First-principles data

We ran DFT-PBEsol on hexagonal Nb₃C₂ in P6₃/mmc and found that its volume is 13.0 Å³/atom.